Formula	Symmetry	Functional	Remark	Formation energy from the elements [eV per atom]
Sn2S3Se	Imm2	r2SCAN meta-GGA	doubtful: it includes the strain energy of another functional's geometry	-0.47
Fe2PdNi	Pmm2	PET-OMat-S (machine-learned potential)	-	0.00
TaWSe4	P-3m1	r²SCAN+D3(BJ)	-	-0.75
Hf2CSi	Pmm2	PET-MAD-S 1.6 (machine-learned potential)	-	-0.31